Within r2SCAN, the hexagonal Sn(0001) surface in P6_3/mmc (7.5 Å layer with hydrogen surface passivation) is found to have a VBM depth below vacuum of 4.81 eV.

Within PBEsol, a neutral cobalt self-interstitial (Co_{i}) in CaF2-type CoSi2 (24-atom supercell) is found to have a displacement d_max of the most displaced host atom of 0.093 Å.

Within PBEsol, the monoclinic MoW2Ge2Si4(010) surface in C2/m (t_film = 4.6 Å) is found to have a density of states within about 0.2 eV of the Fermi energy of 0.572 states/eV per atom.

BaPbTi2O6 in Imm2 was studied in PBE (remark: doubtful: the cell and its end members may not have kept one structure), where its enthalpy of mixing ΔH_mix from the Amm2 end members BaTiO3 and PbTiO3 equals 0.482 meV atom⁻¹.

Within revPBE, a neutral sodium monovacancy (V_{Na}) (site 4 of 4) in monoclinic Mg4Na4Sb3P in Cm (48-atom supercell) (remark: doubtful) is found to have a net spin magnetic moment per cell of 0.415 Bohr magnetons and a highest spin magnetic moment among all atomic sites of 0.042 Bohr magnetons.

Within r2SCAN, Pb substituting for Al (site 2 of 2) in D022 NbAl3 in I4/mmm (1 in 27) is found to have a cell length a of 3.853 Å, a c lattice constant of 8.615 Å, a doped-site bond distance d_avg, averaged over the 12 nearest neighbours of 2.915 Å and a volume change per atom of 1.734 %.

A neutral selenium self-interstitial (Se_{i}) in hexagonal Al2SeS in P-6m2 (vs. pure elements, 32 atoms/cell) was studied in PBE+D3(BJ), where its ΔE_f equals -0.23 eV.

Within PBE, a (11-20)-oriented surface of rhombohedral TlVC2 (thallium vanadium carbide) in R3m (t_film = 5.2 Å) is found to have a VBM depth below vacuum of 4.46 eV.